{"formula": "GaN (wurtzite), Mg content 8.33% and Si content 8.33% of cation sites", "case": "stress-free, one quasi-random Ga40Mg4Si4N48 cell, single domain", "xc": "DFT (r2SCAN)", "remark": "not checked against measurements", "piezoelectric stress coefficient e33 [C m⁻²]": 0.74, "piezoelectric stress coefficient e31 [C m⁻²]": -0.41, "piezoelectric stress coefficient e15 [C m⁻²]": -0.28, "substrate-clamped piezoelectric coefficient (e31,f) [C m⁻²]": -0.60}
{"formula": "Si-doped polar orthorhombic Hf₀.₅Zr₀.₅O₂ (Pca2₁) with Si on 6.25% of cation sites", "case": "(001) film at -3% biaxial strain, one quasi-random Hf15Zr15Si2O64 cell, single domain, axis 1 the long one and 3 along the polarization as counted from fluorite", "xc": "DFT (r2SCAN)", "remark": "not checked against measurements; functionals disagree widely", "piezoelectric stress coefficient e33 [C m⁻²]": 0.15}